Calculated properties

| compound | case | functional | remark | E_seg relative to a substitutional site in bulk Al₃Sc (negative if bound) [eV] |
|---|---|---|---|---|
| Ti substituting for Al at the Σ3 (112)[11̄0] symmetric tilt grain boundary in L1_2 Al₃Sc | solute in place of a boundary-plane Al atom, 1 per 1.64 nm² | DFT (r2SCAN) | not checked against measurements | -1.25 |